crystal  space group  case  theory  remark  surface energy [J m-2]
Ta2MoN3  P-62m  (10-11) surface, 9.7 Å film  HSE  doubtful: it includes the strain energy of another functional's geometry  2.06